First-principles data

With PBEsol ΔSCF on r2SCAN geometries, we obtain for the As_Ge–Bi_Ge center in diamond-cubic Ge (at the measured lattice, charge 0, atom: Bi with 3 Ge at 2.71 Å and 1 As at 3.30 Å, part of the defect) (remark: such values missed their lab check, which had only other elements; one k-point can split like atoms by about 0.3 eV; the frozen core may make Bi's shifts too large) a core-level Bi 4f binding-energy shift (relative to Bi on Ge's site at charge +1) of -0.67 eV.